Simulation summary

Task: estimate the HSE06 ΔSCF on r²SCAN geometries result for the Te_Si–Te_Si center in silicon (charge 0, atom: Te with 6 Si at 2.58 to 3.30 Å and 1 Te at 3.32 Å, part of the defect) (remark: such values missed their lab check, which had only other elements; one k-point can split like atoms by about 0.3 eV; less sure, as charge may have moved towards the hole).
Answer: Te 3d XPS chemical shift vs. Te on the Si site (q = +2) -2.29 eV

Q: What does DLPNO-CCSD(T)/CBS//B3LYP-D4 plus ωB97M-V/SMD solvation give for the OH⁻-induced splitting of the Si–N bond of the water-solvated silicon nitride cluster Si(OH)3-NHSiH3 (2 further explicit waters, etchant at 1 mol/L, associative path) (remark: this method missed its lab check; the change with temperature is unreliable; ωB97M-V's Si-N barriers are far below those from measured etch rates)?
A: The decadic logarithm of the Eyring–Polanyi rate per bond in s⁻¹ at 80 °C with etchant at 1 mol dm⁻³ is 4.2.

Q: What does HSE06 on r²SCAN geometries give for an O atom (bonded to 2 Ga and 1 Zn; 2.92 Å from the defect) at interstitial H (charge -1; as H on metal; nearest metals Ga at 1.6 Å, Zn at 2.1 Å, Ga at 2.9 Å, Zn at 3.0 Å and Zn at 3.3 Å) in amorphous ternary oxide containing gallium and zinc in a mole ratio of 1 to 1 (remark: such values missed their lab check; a learned potential made the glass; usually not the lowest form at this charge; the sign means little, as η is near 1)?
A: The C_Q(¹⁷O) is -5.15 MHz.

Q: What does RPBE give for the •Si≡Si3 defect near the SiO2/Si(001) interface in model 3 (0.8 Å into the Si from interface 2, total charge 0, reaction: Si• + HCl → Si-Cl + H) (remark: one path at one site in one model; the released atom ends up bonded, not free; may include a change elsewhere in the stack; not checked against measurements)?
A: The apparent reaction barrier measured from the isolated neutral dangling bond and gaseous HCl is 2.12 eV and the energy of the reaction-path end point relative to the neutral dangling bond and HCl at infinite separation is 1.10 eV.

Q: What does r2SCAN meta-GGA give for a Zn atom (bonded to 4 O; 3.69 Å from the defect) at interstitial H (charge -1; as a hydroxyl; nearest metals Ga at 2.3 Å, In at 2.5 Å, Ga at 2.5 Å, In at 2.6 Å and In at 2.9 Å) in amorphous In-Ga-Zn oxide (In:Ga:Zn = 3:2:1) (remark: such values missed their lab check; a learned potential made the glass; metals trap two of the electrons, and in HSE06 such forms are almost never as stable as charge +1; includes a lasting rearrangement of the glass)?
A: The ⁶⁷Zn C_Q is -8.5 MHz and the electric field gradient asymmetry parameter is 0.59.

Q: What does ωB97M-V/SMD//B3LYP-D4 give for the second intermediate in the aqueous cleavage of the Si-O bond of Si(CF3)(OH)2-OSiH3 (a cluster model of a low-k film or a silane's monolayer) by water (helped by H3PO4) (3 further explicit waters, etchant at 1 mol/L, associative path; at this point: adduct)?
A: The Si-O Wiberg bond order (bond to the leaving group) is 0.51, the intrinsic atomic orbital (IAO) charge on the Si center is 1.73 e and the partial charge on the leaving oxygen from intrinsic atomic orbital analysis is -0.99 e.

Task: estimate the HISS result for substitutional N on an O site near the amorphous HfO2/amorphous InGaZn4O7 interface (1.7 Å into the amorphous HfO2 from interface 2, at a site bonded to 3 Hf) (remark: one site in one model; includes a wider rearrangement of the stack; not converged with the cell's size; its depth differs with its charge; the same calculation in HSE06 missed its lab check).
Answer: disproportionation energy U_eff for 2 D^q → D^(q+1) + D^(q−1), q = +3 -1.16 eV, disproportionation energy U_eff for 2 D^q → D^(q+1) + D^(q−1), q = +2 -0.53 eV and disproportionation energy U_eff for 2 D^q → D^(q+1) + D^(q−1), q = +1 0.87 eV

Q: What does r²SCAN+rVV10 give for an N atom (in C7H11NZr; bonded to 2 C and Zr, and to Zr of the surface) of the adsorbed product of the step O-H* + O-Zr(C5H5)(NMe2)2* → (O)2Zr(C5H5)(NMe2)* + HNMe2 (earlier: ZrCp(NMe2)3 binds at O-H and loses NMe2 as HNMe2) on hydroxylated monoclinic ZrO2(-111), with 4.5 bridging OH per nm² (coverage 0.75 per nm²) (remark: the product may have lower forms)?
A: The length of the shortest nitrogen–carbon bond is 1.46 Å, the max. N-C bond distance is 1.47 Å, the N–Zr bond length is 2.23 Å, the N–Zr(surf) bond length is 2.40 Å and the vertical distance above the highest heavy atom of the adsorbate-free surface is 1.1 Å.

Task: estimate the HSE06 hybrid DFT result for an interstitial H atom near the interface of a Si2N2O layer on Si(001) (2.7 Å into the Si from interface 1, bonded to 1 N at charge +1, bonded to 1 Si at charge -1) (remark: one site in one model; its depth differs with its charge; this method missed its lab check).
Answer: ε(+1/-1) − E_VBM, Si 0.99 eV, trap depth below the Si conduction band, +1/-1 transition 0.14 eV, ε(+1/-1) − E_VBM, a-Si2N2O 2.48 eV and trap level (+1/-1) below E_C of a-Si2N2O 2.52 eV

Q: What does PBEsol on r²SCAN geometries give for the Co_Si defect in iridium monosilicide in #62 (remark: not checked against measurements)?
A: The solution energy of Co relative to bulk Co and bulk Si is 3.13 eV.

Task: estimate the r2SCAN meta-GGA result for Si migration by the vacancy mechanism in Ru2Al3 in I4/mmm (on Al's site, paired with a vacancy of Al).
Answer: QTAIM charge of Si in the ground-state configuration 0.07 e, magnetic moment of Si in the lowest-energy state 0 μB, ground-state relaxation volume -8.5 Å³, shortest Si–Ru interatomic distance in the most stable configuration 2.41 Å and shortest Si–Al interatomic distance in the most stable configuration 2.67 Å

Q: What does PBE0-D3(BJ)/SMD//B3LYP-D4 give for the aqueous cleavage of the Ge-Ge bond of Ge(OGeH3)2(GeH3)-GeH3 (a cluster model of germanium under its native oxide) by F⁻ (3 further explicit waters, etchant at 1 mol/L, direct path with no adduct) (remark: this method missed its lab check; no saddle was found, so a constrained structure stands in for it)?
A: The Gibbs energy at 25 °C of transition state 1 (Ge–F formation with Ge–Ge scission) with respect to the infinitely separated reactants is 118.6 kJ/mol.

Task: estimate the DD-r²SCAN result for the Sn_C–Vac_C center in diamond (carbon) (net spin 1 μB at charge +1 and 2 μB at charge 0) (remark: such values missed their lab check).
Answer: photon energy of vertical emission on electron capture at charge +1, if radiative 4.82 eV, vertical photoionisation energy for electron release from charge state 0 4.92 eV, vertical PL energy, valence band hole captured by the defect at q = 0 0.67 eV and E_abs for hole photoemission to the valence band from q = +1 (vertical) 0.76 eV

Task: estimate the HSE06 on r²SCAN geometries result for an O atom (bonded to 4 Zn at 1.92 to 2.03 Å) in amorphous ternary oxide containing gallium and zinc in a mole ratio of 1 to 5 (defect-free, quenched sample 6) (remark: such values missed their lab check; a learned potential made the glass).
Answer: C_Q(¹⁷O) -1.01 MHz

Task: estimate the r²SCAN + one-dimensional multiphonon theory with HSE06 coupling result for the As_In defect in indium phosphide (net spin 1 μB at charge +1 and 0 μB at charge 0) (remark: such values missed their lab check badly, and real capture can be far faster).
Answer: electron trapping cross-section at 300 K, direct multiphonon mechanism, trap charge +1 before capture 4.3e-14 cm²

Q: What does optB86b-vdW on r²SCAN geometries give for the Mg_Nb defect in diniobium nitride in #162 (rich limits set by the pure elements or spontaneous vacancies, ignoring other compounds) (remark: not checked against measurements)?
A: The dissolution energy of Mg from bulk Mg (Nb-rich) is 1.21 eV and the dissolution energy of Mg from bulk Mg (N-rich) is -0.37 eV.

Q: What does HISS give for N on O's site in hexagonal La2O3 in P-3m1 (net spin 1 μB at charge 0 and 0 μB at charge -1) (remark: such values missed their lab check)?
A: The emission bandwidth at 0 K for electron capture by a center of charge 0 is 0.44 eV.

Task: estimate the RPBE//rev-vdW-DF2 result for the reaction HfBr4* → HfBr3* + Br* on Si-terminated HfSi(210) (axes b < c < a) (remark: this method puts whole depositions too far uphill).
Answer: reaction energy at infinite separation of the adsorbed species -0.16 eV

Q: What does r²SCAN on HSE06 geometries give for the O_N–Si_B center in hexagonal boron nitride (at the measured lattice, charge -1, spin 1/2, about C1 symmetry, nucleus: B with 3 N at 1.43 to 1.47 Å, 2.87 Å from the atom with the most spin) (remark: this charge is never the stable one)?
A: The ¹¹B nuclear quadrupole coupling eQV_zz/h is 3.66 MHz and the Voronoi atomic spin population ρ is 0.006 electrons.

Task: estimate the DD-r²SCAN result for the Vac_Zn defect in IGZO in #10 (with its cations ordered, net spin 0 μB at charge 0 and 1 μB at charge -1, in a metastable form at charge 0) (remark: one charge is never the lowest (negative U); may be a broken-symmetry spin state; the carrier's state changes on the way, so the curve is extrapolated; the carrier changes its orbital on the way; from an extrapolated curve; such barriers missed their lab check, and real ones can be far lower).
Answer: electron capture barrier E_b (classical, CCD, initial charge state q = 0) 0.53 eV

Task: estimate the HSE06 on r²SCAN geometries result for a Zn atom (bonded to 4 O at 1.94 to 2.03 Å) in amorphous In-Zn oxide (In:Zn = 1:5) (defect-free, quenched sample 5) (remark: such values missed their lab check; a learned potential made the glass).
Answer: ⁶⁷Zn C_Q 10.8 MHz

Q: What does RPBE give for a single Sn adatom at a close-packed step on vicinal Mo(110) (remark: the same calculation in r2SCAN+rVV10 missed its lab check on barriers)?
A: The upper-terrace surface diffusion activation energy, hop mechanism is 0.383 eV, the E_a for hopping along the step foot is 0.336 eV, the descent saddle-point energy for the hop mechanism, relative to the upper-edge adsorption site is 0.721 eV, the Ehrlich-Schwoebel (ES) barrier, hopping mechanism, as descent saddle minus terrace saddle is 0.554 eV, the downhill exchange barrier at the step, from the upper edge is 0.978 eV and the E_ES (exchange), descent saddle relative to terrace saddle is 0.810 eV.

Task: estimate the rev-vdW-DF2 result for HCOO on the (0001) surface of ruthenium precovered with 5.9 oxygen atoms per nm² (1.02 nm² cell) (remark: this method missed its lab check on clean surfaces).
Answer: energy of formation from H2O(g), CH4(g) and H2(g) 0.83 eV and change in adsorption energy relative to the clean surface (positive = weaker binding) 0.16 eV

Task: estimate the CCSD(T)//ωB97X-D3(BJ) result for the gas-phase silylation reaction YCl3 + Si2Cl6 → Y(SiCl3)Cl2 + SiCl4 (remark: not checked against measurements; a species has a lower isomer; an atom bridges the metal and another atom in the product).
Answer: enthalpy of reaction at 298 K 57.3 kJ/mol